First-principles data

Q: What does GGA-PBE give for a neutral Si vacancy (V(Si)) in β-trisilicon tetranitride (42-atom cell) (remark: doubtful: the moment doesn't fit the electron count, so bands are partly filled on this k-mesh)?
A: The M_tot per cell is 3.771 μB and the largest single-site spin moment (m_max) is 0.699 μB.

Task: estimate the r²SCAN+D3(BJ)-ATM result for a substitutional O impurity at the N site (O(N)) in zinc-blende aluminium nitride (1 in 27) (remark: doubtful).
Answer: M_tot per cell 0.333 μB and largest single-site spin moment (m_max) 0.001 μB

Task: estimate the GGA-PBEsol result for a neutral C vacancy (V(C)) in cubic Sn3SiC4 in P-43m, cubic (32-atom cell) (remark: doubtful: the moment doesn't fit the electron count, so bands are partly filled on this k-mesh).
Answer: M_tot per cell 0.666 μB and largest single-site spin moment (m_max) 0.093 μB

Task: estimate the rSCAN result for a neutral C vacancy (site 7 of 8) in SiC4 in R3m (40-atom cell) (remark: doubtful).
Answer: M_tot per cell 0.375 μB and largest single-site spin moment (m_max) 0.095 μB

Task: estimate the GGA-PBE result for a substitutional N dopant (N(C)) in a sheet of carbon (3.12% N) (remark: doubtful: the moment doesn't fit the electron count, so bands are partly filled on this k-mesh).
Answer: M_tot per cell 0.556 μB and largest single-site spin moment (m_max) 0.062 μB

Task: estimate the LDA result for a substitutional Mo impurity at the Ta site (Mo(Ta)) in rhombohedral Li2TaNbO6 in R3, rhombohedral (1 in 4) (remark: doubtful).
Answer: M_tot per cell 0.332 μB and largest single-site spin moment (m_max) 0.197 μB

Q: What does HSE give for a substitutional Mn impurity at the Mo site (Mn(Mo)) in hexagonal WMo2TaN4 in P-6m2, hexagonal (1 in 8)?
A: The M_tot per cell is 1.617 μB and the largest single-site spin moment (m_max) is 3.852 μB.

Q: What does GGA-PBEsol give for a neutral As vacancy (next to 2 Al and 2 In) in InGaAlAs3 in Imm2 (30-atom cell) (remark: doubtful: the moment doesn't fit the electron count, so bands are partly filled on this k-mesh)?
A: The M_tot per cell is 0.625 μB and the largest single-site spin moment (m_max) is 0.030 μB.

Q: What does TPSS give for a substitutional Si impurity at the B site (Si(B)) in hexagonal RbMgBO3 in P63/mmc, hexagonal (1 in 6)?
A: The M_tot per cell is 1 μB and the largest single-site spin moment (m_max) is 0.237 μB.

Q: What does GGA-PBE give for a substitutional Ge impurity at the Bi site (Ge(Bi)) in rhombohedral bismuth iron oxide in R3c, rhombohedral (1 in 6) (remark: doubtful)?
A: The M_tot per cell is 0.443 μB and the largest single-site spin moment (m_max) is 3.711 μB.

Q: What does GGA-PBE give for a neutral P vacancy (V(P)) in chalcopyrite zinc germanium diphosphide (32-atom cell) (remark: doubtful: the moment doesn't fit the electron count, so bands are partly filled on this k-mesh)?
A: The M_tot per cell is 0.562 μB and the largest single-site spin moment (m_max) is 0.039 μB.

Task: estimate the r²SCAN result for a neutral O vacancy (Vac(O)) (next to 1 Li, 1 Mn and 1 V) in monoclinic Li2MnFeV2O8 in C2/m, monoclinic (42-atom cell).
Answer: M_tot per cell 27 μB and largest single-site spin moment (m_max) 3.946 μB

Task: estimate the WC result for P substituting for Se (site 5 of 5) in CdZn4Se5 in Cm (1 in 15) (remark: doubtful: the moment doesn't fit the electron count, so bands are partly filled on this k-mesh).
Answer: M_tot per cell 0.556 μB and largest single-site spin moment (m_max) 0.086 μB

Q: What does HSEsol give for a substitutional Au impurity at the Cd site (Au(Cd)) (site 1 of 2) in trigonal CdZnS2 in P3m1, trigonal (25% Au) (remark: doubtful)?
A: The M_tot per cell is 0.002 μB and the largest single-site spin moment (m_max) is 0.001 μB.

Task: estimate the r²SCAN result for a neutral Cl vacancy (V(Cl)) (site 2 of 2) in rhombohedral CsRbO6Cl2 in R3m, rhombohedral (30-atom cell).
Answer: M_tot per cell 1 μB and largest single-site spin moment (m_max) 0.367 μB

Q: What does GGA-PBEsol give for a substitutional Cu impurity at the Mg site (Cu(Mg)) in cubic magnesium monoxide in Fm-3m, cubic (1 in 27)?
A: The M_tot per cell is 0.999 μB and the largest single-site spin moment (m_max) is 0.598 μB.

Q: What does LDA give for a neutral H interstitial defect (H(i)) in rock-salt thallium monobromide (32-atom cell)?
A: The M_tot per cell is 1 μB and the largest single-site spin moment (m_max) is 0.537 μB.

Task: estimate the GGA-PBEsol result for a neutral Sb-on-Ga antisite in zinc-blende GaSb in F-43m (32-atom cell) (remark: doubtful).
Answer: M_tot per cell 0.500 μB and largest single-site spin moment (m_max) 0.039 μB

Q: What does HSE give for the neutral H self-interstitial (H(i)) in tetragonal rubidium hydride in I4/mmm, tetragonal (under -2% of biaxial strain in the (001) plane, 32-atom cell) (remark: doubtful)?
A: The M_tot per cell is 1 μB.

Task: estimate the r²SCAN result for a neutral O vacancy (V(O)) (site 1 of 5) in orthorhombic TaNbO5 in Immm, orthorhombic (42-atom cell) (remark: doubtful: the moment doesn't fit the electron count, so bands are partly filled on this k-mesh).
Answer: M_tot per cell 1.359 μB and largest single-site spin moment (m_max) 0.119 μB

Q: What does GGA-PBEsol give for a neutral Al vacancy (V(Al)) (site 1 of 3) in monoclinic Al3B5N8 in Cm, monoclinic (32-atom cell) (remark: doubtful: the moment doesn't fit the electron count, so bands are partly filled on this k-mesh)?
A: The M_tot per cell is 1.125 μB and the largest single-site spin moment (m_max) is 0.408 μB.

Task: estimate the vdW-DF-cx result for a substitutional Ga impurity at the Si site (Ga(Si)) in monoclinic YScSi2O7 in C2, monoclinic (1 in 6).
Answer: M_tot per cell 1 μB and largest single-site spin moment (m_max) 0.506 μB

Q: What does GGA-PBEsol give for a substitutional Bi impurity at the Ge site (Bi(Ge)) in orthorhombic hafnium germanate in Cmmm, orthorhombic (1 in 4) (remark: doubtful)?
A: The M_tot per cell is 0.248 μB and the largest single-site spin moment (m_max) is 0.048 μB.

Task: estimate the GGA-PBE result for a substitutional Ti impurity at the Sb site (Ti(Sb)) (6-fold site) in a sheet of Bi2Sb2S3Te3 (1 in 4) (remark: doubtful).
Answer: M_tot per cell 1 μB